ScYO3 in I4/mcm by WC (remark: doubtful: it includes the strain energy of another functional's geometry) -> E − E(R-3c) 96.26 meV per atom
ordered In0.5Ga0.25Al0.25Sb0.25As0.75 in Cm, -4.5% strain along [100], no Poisson relaxation by DFT-LDA -> E(ε) − E(0) 20.14 meV per atom, uniaxial normal stress (compression negative) -5.531 GPa
ordered Sn0.125Si0.375Ge0.5 in Amm2, -2.4% equibiaxial strain in (010) by HSE06 hybrid DFT -> calculated Eg 0.20 eV
rutile (TiO2), +0.75% equibiaxial strain in (001) by DFT (PBE) -> mh* (harmonic average over directions) 3.940 mₑ, E(ε) − E(0) 1.233 meV per atom, mean in-plane stress σ∥ (positive = tensile) 2.428 GPa [measured: unstrained TiO2 (anatase, I41/amd): hole mass = 0.8 m_e (298 K)]
Al3Pt2 in P-3m1 by PBEsol+SOC -> DOS near EF (about ±0.2 eV) 0.180 states/eV per atom
InAu2 in P63/mmc, under 10 GPa pressure by PBEsol+SOC -> DOS near EF (about ±0.2 eV) 0.229 states/eV per atom
Ba2LaNbO6 in C2/m, +1.5% uniaxial strain along [001] by DFT (PBE) -> calculated Eg 3.11 eV
Ge2Ga2Te5 in R3m by DFT-LDA -> calculated Eg 0.00 eV
AlGaScN3 in I4mm, -3% equibiaxial strain in (001) by DFT (PBEsol) -> wavenumber of the lowest-lying optical phonon at the Brillouin zone centre (negative if imaginary) 164.3 cm⁻¹
ScYSi2O7 in C2, +3.6% equibiaxial strain in (001) by r2SCAN meta-GGA -> calculated smallest direct gap 5.049 eV
Al2TaNbSe8 in C2/m, on the lattice of V2TaNbSe8 by DFT-LDA -> DOS near EF (about ±0.4 eV) 0.291 states/eV per atom
Nb2TaN3 in C2/m, under 7.5 GPa pressure by DFT (PBEsol) -> DOS near EF (about ±0.4 eV) 0.401 states/eV per atom
Sn2SSe3 in P-3m1, P-3m1 order with 12% unlike pairs by PET-OMat-S (machine-learned potential) (remark: doubtful: it includes the strain energy of another functional's geometry) -> relative energy E_rel (reference: P3m1 ordering) -0.793 meV per atom
wurtzite ZnS, +2% equibiaxial strain in (0001) by DFT (PBE) -> E(ε) − E(0) 6.481 meV per atom, mean in-plane stress σ∥ (positive = tensile) 2.677 GPa
Sc2InGaAl2N6 in C2, at 4 GPa by DFT (PBEsol) -> distance from Ga to its farthest first-shell neighbor 2.286 angstrom, dilatation ΔV/V -1.774 %
ordered In0.75Ga0.25N in Pm by r2SCAN meta-GGA -> shortest Ga–X distance (X in the first shell) 1.951 angstrom, distance from Ga to its farthest first-shell neighbor 2.037 angstrom
ordered Mg0.5Cd0.5Al2O4 in F-43m, -3% equibiaxial strain in (001) by DFT (PBE) -> crystal density 4.383 g/cm3, mean nearest-neighbor separation 1.930 angstrom, shortest Cd–X distance (X in the first shell) 2.080 angstrom, distance from Cd to its farthest first-shell neighbor 2.080 angstrom, out-of-plane strain normal to (001) 3.709 %
TaTi in Pm-3m by PW91 -> DOS near EF (about ±0.2 eV) 2.059 states/eV per atom, average electron speed at the Fermi level 3.659 10⁵ m/s
Cu2InGaO4 in P-3m1 by DFT (PBEsol) -> crystal density 6.390 g/cm3, mean nearest-neighbor separation 1.896 angstrom, a 3.127 angstrom, unit cell dimension c 11.52 angstrom, mean bond length between the Ga site and its 6 nearest neighbours 2.042 angstrom
ordered Mg0.5Zn0.5O in Cm, ordered, space group Cm, 44% unlike pairs by DFT (PBE) -> heat of formation -2.05 eV/atom
CdO in F-43m by AM05 -> G_Hill 17.45 GPa, modulus of elasticity (Hill average) 49.46 GPa, E − E_rocksalt 38.45 meV per atom, Poisson's ratio from the Hill-averaged bulk and shear moduli 0.418, longitudinal wave speed cL in a polycrystal 4.361 km s⁻¹, S-wave velocity of the polycrystalline material 1.640 km s⁻¹
Fe5Y8C12 in C2/m by DFT (PBE) -> cell volume per atom 14.3 A^3/atom
MgTe in P63mc, at 4.5 GPa by PBE+D3(BJ) -> electron effective mass m* 0.18 mₑ
NbZr4HfN6 in Cm by BLYP -> heat of formation -1.78 eV/atom